As on O's site in Al17O21N3 (space group P1) was studied in r2SCAN, against HSE06's band edges, where its photon energy ħω_max at the maximum of the defect emission band equals 2.66 eV and its classical carrier capture barrier ΔEb equals 1.49 eV.

the IrGe(010) surface (space group Pnma, orthorhombic) was studied in r²SCAN, where its γ_surf equals 1.72 J/m².

the YZr4Ru5(105) surface (space group P4/mmm, tetragonal) was studied in r²SCAN, where its γ_surf equals 2.22 J/m².

Within r²SCAN, Hg3ZnSe4 (space group I-42m, tetragonal) is found to have a magnetic moment of 0.00 μB per atom.

the TiPdSb(110) surface (space group F-43m, cubic) was studied in r2SCAN+rVV10, where its γ_surf equals 1.17 J/m².

Within RPBE, the Hf2SiC(10-10) surface (space group P6_3/mmc, hexagonal) (remark: on (10−10), nearest to C and Si) is found to have a DFT-RPBE N2 dissociation barrier relative to the adsorbed molecule of 1.51 eV, a RPBE activation energy for N2 dissociation from the gas phase of 0.94 eV, a final-state energy EFS for N2 dissociation (adjacent fragments, RPBE) of -1.06 eV and a transition-state energy ETS for dissociative adsorption of N2 with the RPBE functional of 0.938 eV.

Within r²SCAN, BeGa2S4 (space group I-4, tetragonal) is found to have a heat of formation of -0.94 eV atom⁻¹.

Al4SnO7 (space group Pmn2_1, orthorhombic) was studied in r2SCAN+rVV10, where its shear modulus μ equals 37 GPa and its elastic modulus equals 91 GPa.

YGe3 (space group Cmcm) was studied in r²SCAN, where its average energy of a set of vacancies equals 1.55 eV.

the Sr2F5(0001) surface (space group R-3m, rhombohedral) was studied in r2SCAN+rVV10, where its γ_surf equals 0.36 J/m².

Sr3SnH2 (space group Cmcm, orthorhombic) was studied in HSE, where its mean atomic volume equals 27.1 Å³ per atom.

Within HSE, huntite-type lanthanum iron borate is found to have a theoretical minimum vertical gap between the valence and conduction bands of 3.72 eV, a ρ of 4.38 g/cm^3 and a decomposition energy ΔEd (compound minus competing phases) of 23 meV atom⁻¹.